Calculated properties

LAK on r2SCAN geometries predicts that an O atom (bonded to 1 Ga and 2 Zn; 3.81 Å from the defect) at interstitial H (charge -1; as a hydroxyl; nearest metals Ga at 2.4 Å, Zn at 2.5 Å, Zn at 2.6 Å, Zn at 2.6 Å and Ga at 2.7 Å) in amorphous Ga-Zn-O with Ga:Zn = 2:1 (remark: such values missed their lab check; a learned potential made the glass; metals trap two of the electrons; includes a lasting rearrangement of the glass) has a quadrupole coupling C_Q of ¹⁷O of 4.72 MHz.
r²SCAN predicts that an O atom (bonded to 2 In, 1 Ga and 1 Zn; 3.08 Å from the defect) at an O vacancy (charge 0; the missing O was bonded to 1 In and 2 Ga; nearest metals In at 1.6 Å, Ga at 1.8 Å, Ga at 2.1 Å, In at 2.9 Å and In at 3.6 Å) in In-Ga-Zn oxide (amorphous, 2:3:1 metal atomic ratio) (remark: such values missed their lab check; a learned potential made the glass; the sign means little, as η is near 1) has a quadrupole coupling C_Q of ¹⁷O of 2.25 MHz and a field-gradient asymmetry η of 0.95.
LAK on r2SCAN geometries gives an O atom (bonded to 3 Ga; 2.83 Å from the defect) at an O vacancy with one H 4.0 Å away (charge -1; as H on metal; the missing O was bonded to 1 Ga and 2 Zn; the metals nearest to the vacant site are Zn at 1.4 Å, Zn at 1.7 Å, Ga at 2.1 Å, Ga at 3.1 Å and Zn at 3.2 Å) in amorphous Ga-Zn-O with Ga:Zn = 1:2 (remark: such values missed their lab check; a learned potential made the glass; metals trap two of the electrons, and in HSE06 such forms are almost never as stable as charge +1) a quadrupole coupling C_Q of ¹⁷O of 5.22 MHz.
LAK on r2SCAN geometries predicts that an O atom (bonded to 4 Zn; 2.65 Å from the defect) at an O vacancy with one H 3.9 Å away (charge -1; as H on metal; the missing O was bonded to 1 In and 3 Zn; the metals nearest to the vacant site are Zn at 1.5 Å, Zn at 1.7 Å, Zn at 1.8 Å, Zn at 2.6 Å and Zn at 2.9 Å) in amorphous In-Zn-O with In:Zn = 1:3 (remark: such values missed their lab check; a learned potential made the glass; metals trap two of the electrons, and in HSE06 such forms are almost never as stable as charge +1) has a quadrupole coupling C_Q of ¹⁷O of 3.85 MHz.
LAK on r2SCAN geometries predicts that an O atom (bonded to 2 In and 2 Zn at 1.95 to 2.20 Å) in amorphous In-Zn-O with In:Zn = 2:1 (no defects, quench #5) (remark: such values missed their lab check; a learned potential made the glass) has a quadrupole coupling C_Q of ¹⁷O of -2.00 MHz.
r²SCAN gives an O atom (bonded to 1 In, 1 Ga and 1 Zn; 2.86 Å from the defect) at an O vacancy holding one H (charge -1; as H on metal; the missing O was bonded to 2 Ga and 1 Zn; nearest metals Ga at 1.7 Å, Zn at 1.9 Å, Ga at 2.5 Å, Zn at 3.2 Å and Ga at 3.3 Å) in amorphous In-Ga-Zn oxide (In:Ga:Zn = 1:3:6) (remark: such values missed their lab check; a learned potential made the glass; it may ionize in a larger cell; metals trap two of the electrons, and in HSE06 such forms are almost never as stable as charge +1) a quadrupole coupling C_Q of ¹⁷O of 3.76 MHz and a field-gradient asymmetry η of 0.48.
LAK on r2SCAN geometries predicts that an O atom (bonded to 4 Zn; 3.78 Å from the defect) at an O vacancy holding one H (charge +1; as H on metal; the missing O was bonded to 2 In and 2 Zn; nearest metals Zn at 1.9 Å, In at 2.2 Å, In at 2.4 Å, Zn at 2.7 Å and Zn at 3.6 Å) in amorphous In-Zn oxide (In:Zn = 1:5) (remark: such values missed their lab check; a learned potential made the glass) has a quadrupole coupling C_Q of ¹⁷O of 2.58 MHz.
LAK on r2SCAN geometries predicts that an O atom (bonded to 3 In and 1 Ga; 3.87 Å from the defect) at interstitial H (charge -1; as a hydroxyl; nearest metals In at 2.6 Å, Ga at 2.7 Å, In at 2.8 Å, Ga at 2.8 Å and In at 2.8 Å) in In-Ga-Zn oxide (amorphous, 2:2:1 metal atomic ratio) (remark: such values missed their lab check; a learned potential made the glass; metals trap two of the electrons, and in HSE06 such forms are almost never as stable as charge +1; includes a lasting rearrangement of the glass) has a quadrupole coupling C_Q of ¹⁷O of 2.74 MHz.
HSE06 on r2SCAN geometries gives an O atom (bonded to 4 In; 2.50 Å from the defect) at interstitial H (charge +1; as a hydroxyl; nearest metals In at 2.4 Å, In at 2.7 Å, In at 2.7 Å, In at 2.8 Å and In at 2.8 Å) in In2O3 (amorphous) (remark: such values missed their lab check; a learned potential made the glass) a quadrupole coupling C_Q of ¹⁷O of -3.24 MHz.
LAK on r2SCAN geometries predicts that an O atom (bonded to 1 In and 3 Zn; 2.61 Å from the defect) at an O vacancy holding one H (charge -1; as H on metal; the missing O was bonded to 3 In; nearest metals In at 1.9 Å, In at 2.0 Å, In at 3.4 Å, In at 3.5 Å and Zn at 3.5 Å) in amorphous In-Zn-O with In:Zn = 5:1 (remark: such values missed their lab check; a learned potential made the glass; it may ionize in a larger cell; metals trap two of the electrons, and in HSE06 such forms are almost never as stable as charge +1) has a quadrupole coupling C_Q of ¹⁷O of -2.48 MHz.
HSE06 on r2SCAN geometries predicts that an O atom (bonded to 2 In and 1 Zn; 3.67 Å from the defect) at interstitial H (charge +1; as a hydroxyl; nearest metals Ga at 2.5 Å, In at 2.6 Å, In at 2.6 Å, In at 2.9 Å and In at 3.1 Å) in In-Ga-Zn oxide (amorphous, 5:1:3 metal atomic ratio) (remark: such values missed their lab check; a learned potential made the glass) has a quadrupole coupling C_Q of ¹⁷O of 4.63 MHz.
r²SCAN predicts that an O atom (bonded to 1 In and 2 Zn; to 1 In, 1 Ga and 2 Zn without the defect; 2.49 Å from the defect) at an O vacancy with two H 2.2 and 4.7 Å away (charge +2; as one H on metal and a hydroxyl; the missing O was bonded to 2 In, 1 Ga and 1 Zn; the metals nearest to the vacant site are Zn at 2.0 Å, Ga at 2.1 Å, In at 2.5 Å, In at 2.9 Å and Ga at 3.2 Å) in In-Ga-Zn oxide (amorphous, 1:2:1 metal atomic ratio) (remark: such values missed their lab check; a learned potential made the glass) has a quadrupole coupling C_Q of ¹⁷O of 4.96 MHz and a field-gradient asymmetry η of 0.66.
r²SCAN gives an O atom (bonded to 3 Ga; 2.49 Å from the defect) at an O vacancy with one H 2.3 Å away (charge -1; as H on metal; the missing O was bonded to 3 Ga; the metals nearest to the vacant site are Ga at 1.0 Å, Ga at 1.7 Å, Ga at 3.0 Å, Ga at 3.5 Å and Ga at 3.6 Å) in Ga2O3 (amorphous) (remark: such values missed their lab check; a learned potential made the glass; metals trap two of the electrons; includes a lasting rearrangement of the glass) a quadrupole coupling C_Q of ¹⁷O of 6.21 MHz and a field-gradient asymmetry η of 0.24.
r²SCAN gives an O atom (bonded to 2 In and 1 Ga; 2.53 Å from the defect) at an O vacancy (charge 0; the missing O was bonded to 4 In; nearest metals In at 1.8 Å, In at 2.1 Å, In at 2.3 Å, In at 2.7 Å and Ga at 3.7 Å) in amorphous In-Ga-O with In:Ga = 2:1 (remark: such values missed their lab check; a learned potential made the glass) a quadrupole coupling C_Q of ¹⁷O of 4.91 MHz and a field-gradient asymmetry η of 0.58.
LAK on r2SCAN geometries predicts that an O atom (bonded to 3 In; 3.11 Å from the defect) at an O vacancy holding two H (charge +2; as one H on metal and a hydroxyl; the missing O was bonded to 2 In and 1 Ga; nearest metals Ga at 1.8 Å, In at 2.3 Å, In at 2.4 Å, Zn at 3.4 Å and Zn at 3.7 Å) in amorphous In-Ga-Zn oxide (In:Ga:Zn = 5:1:6) (remark: such values missed their lab check; a learned potential made the glass) has a quadrupole coupling C_Q of ¹⁷O of 4.85 MHz.
LAK on r2SCAN geometries gives an O atom (bonded to 2 Ga and 1 Zn; to 3 Ga and 1 Zn without the defect; 2.66 Å from the defect) at an O vacancy holding one H (charge -1; as H on metal; the missing O was bonded to 1 In, 2 Ga and 1 Zn; nearest metals Zn at 1.9 Å, Ga at 1.9 Å, In at 2.5 Å, Ga at 2.9 Å and Ga at 3.1 Å) in InGaZnO4 (amorphous) (remark: such values missed their lab check; a learned potential made the glass; it may ionize in a larger cell; metals trap two of the electrons, and in HSE06 such forms are almost never as stable as charge +1; includes a lasting rearrangement of the glass) a quadrupole coupling C_Q of ¹⁷O of 3.85 MHz.